First-principles data

V₆GeSb (No. 200) by r2SCAN → plasma frequency 2.85 eV, rms Fermi velocity 2.09 ×10⁵ m/s, resistivity times mean free path 14.4 ×10⁻¹⁶ Ω m²
CeVSb₃ (cerium vanadium antimonide) (No. 57) by r2SCAN+rVV10 → plasma frequency 2.50 eV, rms Fermi velocity 3.47 ×10⁵ m/s, resistivity times mean free path 34.1 ×10⁻¹⁶ Ω m², lowest plasma frequency 0.68 eV, highest plasma frequency 3.06 eV, resistivity times mean free path along best axis 23.2 ×10⁻¹⁶ Ω m²
Zr2Pt9Sb (P4/mmm) by r2SCAN → plasma frequency 2.20 eV, rms Fermi velocity 3.20 ×10⁵ m/s, resistivity times mean free path 34.5 ×10⁻¹⁶ Ω m², lowest plasma frequency 1.44 eV, highest plasma frequency 2.50 eV, resistivity times mean free path along best axis 26.8 ×10⁻¹⁶ Ω m²
PdAlSi (F-43m) by r2SCAN → plasma frequency 7.49 eV, rms Fermi velocity 10.4 ×10⁵ m/s, resistivity times mean free path 9.62 ×10⁻¹⁶ Ω m²
Ba-La-Rh compound BaLaRh (No. 166) by r2SCAN+rVV10 → plasma frequency 2.30 eV, rms Fermi velocity 3.86 ×10⁵ m/s, resistivity times mean free path 38.6 ×10⁻¹⁶ Ω m², lowest plasma frequency 2.13 eV, highest plasma frequency 2.39 eV, resistivity times mean free path along best axis 35.7 ×10⁻¹⁶ Ω m²
CuVO3 (Im-3) by r2SCAN → plasma frequency 2.09 eV, rms Fermi velocity 2.43 ×10⁵ m/s, resistivity times mean free path 29.7 ×10⁻¹⁶ Ω m², spin polarisation of current 100 %
Sr3Pd2Ga2 (Pbcm) by r2SCAN → plasma frequency 1.99 eV, rms Fermi velocity 2.57 ×10⁵ m/s, resistivity times mean free path 36.1 ×10⁻¹⁶ Ω m², lowest plasma frequency 1.36 eV, highest plasma frequency 2.56 eV, resistivity times mean free path along best axis 25.1 ×10⁻¹⁶ Ω m²
NbV6W2 (P-1) by r2SCAN → plasma frequency 3.78 eV, rms Fermi velocity 2.74 ×10⁵ m/s, resistivity times mean free path 10.8 ×10⁻¹⁶ Ω m², lowest plasma frequency 3.06 eV, highest plasma frequency 4.22 eV, resistivity times mean free path along best axis 8.40 ×10⁻¹⁶ Ω m²
Cu-Al compound Cu₅Al₃ (No. 65) by r2SCAN → plasma frequency 7.21 eV, rms Fermi velocity 11.7 ×10⁵ m/s, resistivity times mean free path 11.4 ×10⁻¹⁶ Ω m², lowest plasma frequency 6.46 eV, highest plasma frequency 7.64 eV, resistivity times mean free path along best axis 10.2 ×10⁻¹⁶ Ω m²
Y-Hf-Pd compound YHf₃Pd₁₂ (No. 123) by r2SCAN → plasma frequency 3.07 eV, rms Fermi velocity 8.10 ×10⁵ m/s, resistivity times mean free path 44.2 ×10⁻¹⁶ Ω m², lowest plasma frequency 2.65 eV, highest plasma frequency 3.25 eV, resistivity times mean free path along best axis 38.7 ×10⁻¹⁶ Ω m²
Al₂AuCu₂PtSc₂ (No. 115) by r2SCAN → plasma frequency 4.82 eV, rms Fermi velocity 5.46 ×10⁵ m/s, resistivity times mean free path 12.2 ×10⁻¹⁶ Ω m², lowest plasma frequency 4.78 eV, highest plasma frequency 4.84 eV, resistivity times mean free path along best axis 11.8 ×10⁻¹⁶ Ω m²
thorium digermanide (ThGe₂) (No. 65) by r2SCAN → plasma frequency 3.35 eV, rms Fermi velocity 5.69 ×10⁵ m/s, resistivity times mean free path 28.4 ×10⁻¹⁶ Ω m², lowest plasma frequency 1.91 eV, highest plasma frequency 4.05 eV, resistivity times mean free path along best axis 20.6 ×10⁻¹⁶ Ω m²
Mg₂Rh₅AlB₂ (magnesium rhodium aluminum boride) (No. 127) by r2SCAN → plasma frequency 4.23 eV, rms Fermi velocity 5.89 ×10⁵ m/s, resistivity times mean free path 16.8 ×10⁻¹⁶ Ω m², lowest plasma frequency 3.36 eV, highest plasma frequency 5.58 eV, resistivity times mean free path along best axis 9.61 ×10⁻¹⁶ Ω m²
Ag₂NiO₂ (silver nickel oxide) (No. 12) by r2SCAN → plasma frequency 3.40 eV, rms Fermi velocity 3.98 ×10⁵ m/s, resistivity times mean free path 19.8 ×10⁻¹⁶ Ω m², lowest plasma frequency 2.20 eV, highest plasma frequency 3.86 eV, resistivity times mean free path along best axis 14.2 ×10⁻¹⁶ Ω m²
La-Ni-Sn compound La₄Ni₃Sn₈ (No. 25) by r2SCAN → plasma frequency 3.42 eV, rms Fermi velocity 4.99 ×10⁵ m/s, resistivity times mean free path 22.5 ×10⁻¹⁶ Ω m², lowest plasma frequency 1.79 eV, highest plasma frequency 4.13 eV, resistivity times mean free path along best axis 15.5 ×10⁻¹⁶ Ω m²
Np (Pnma) by r2SCAN → plasma frequency 2.52 eV, rms Fermi velocity 1.48 ×10⁵ m/s, resistivity times mean free path 12.4 ×10⁻¹⁶ Ω m², lowest plasma frequency 2.43 eV, highest plasma frequency 2.58 eV, resistivity times mean free path along best axis 11.5 ×10⁻¹⁶ Ω m²
CaMg3Cu2 (P6/mmm) by r2SCAN → plasma frequency 5.18 eV, rms Fermi velocity 6.96 ×10⁵ m/s, resistivity times mean free path 13.9 ×10⁻¹⁶ Ω m², lowest plasma frequency 4.27 eV, highest plasma frequency 6.62 eV, resistivity times mean free path along best axis 8.95 ×10⁻¹⁶ Ω m²
Mg-Ga-Sn compound MgGaSn (No. 2) by r2SCAN → plasma frequency 5.97 eV, rms Fermi velocity 9.98 ×10⁵ m/s, resistivity times mean free path 14.8 ×10⁻¹⁶ Ω m², lowest plasma frequency 4.86 eV, highest plasma frequency 7.21 eV, resistivity times mean free path along best axis 11.0 ×10⁻¹⁶ Ω m²
Ag₈AuTe₆ (silver gold telluride) (No. 148) by r2SCAN+rVV10 → plasma frequency 2.70 eV, rms Fermi velocity 4.27 ×10⁵ m/s, resistivity times mean free path 30.4 ×10⁻¹⁶ Ω m², lowest plasma frequency 0.85 eV, highest plasma frequency 3.25 eV, resistivity times mean free path along best axis 21.0 ×10⁻¹⁶ Ω m²
RuGe (Pnma) by r2SCAN → plasma frequency 3.29 eV, rms Fermi velocity 2.87 ×10⁵ m/s, resistivity times mean free path 14.1 ×10⁻¹⁶ Ω m², lowest plasma frequency 3.01 eV, highest plasma frequency 3.42 eV, resistivity times mean free path along best axis 13.0 ×10⁻¹⁶ Ω m²
Rh-Pd-Au compound RhPd₅Au₆ (No. 71) by r2SCAN → plasma frequency 4.83 eV, rms Fermi velocity 4.46 ×10⁵ m/s, resistivity times mean free path 13.4 ×10⁻¹⁶ Ω m², lowest plasma frequency 4.76 eV, highest plasma frequency 4.94 eV, resistivity times mean free path along best axis 12.8 ×10⁻¹⁶ Ω m²
Sr2MnPt7P3 (I-4m2) by r2SCAN → plasma frequency 2.59 eV, rms Fermi velocity 3.67 ×10⁵ m/s, resistivity times mean free path 30.7 ×10⁻¹⁶ Ω m², lowest plasma frequency 1.12 eV, highest plasma frequency 3.07 eV, resistivity times mean free path along best axis 22.0 ×10⁻¹⁶ Ω m²
Ta₄Nb₂Zn₃C₃ (tantalum niobium zinc carbide) (No. 15) by r2SCAN → plasma frequency 2.41 eV, rms Fermi velocity 3.56 ×10⁵ m/s, resistivity times mean free path 33.6 ×10⁻¹⁶ Ω m², lowest plasma frequency 2.35 eV, highest plasma frequency 2.54 eV, resistivity times mean free path along best axis 31.3 ×10⁻¹⁶ Ω m²
Ag6AlF12 (R-3) by r2SCAN → plasma frequency 0.44 eV, rms Fermi velocity 0.75 ×10⁵ m/s, resistivity times mean free path 234 ×10⁻¹⁶ Ω m², lowest plasma frequency 0.24 eV, highest plasma frequency 0.51 eV, resistivity times mean free path along best axis 180 ×10⁻¹⁶ Ω m²